Calculated properties

compound & case & theory & remark & Zn 2p3/2 binding energy (referenced to the vacuum level of the adsorbate-free surface, calibrated to one measured line) [eV] \\
\hline
amorphous InGaZnO4 bearing 6.9 OH groups per square nanometer & surface Zn atom (bonded to 3 O, and to N of the adsorbate; 1.2 Å below the adsorbate-free surface's top heavy atom) beside intact adsorbed pyridine, coverage 0.86 per nm² & HSE06 ΔSCF on r²SCAN+rVV10 geometries & its lab check passed, but had no case like this; one small patch, and a learned potential made the glass; the surface is metastable, as it has a lower form; its calibration, in a metal, may not carry over; a bond of the surface opens & 1025.99 \\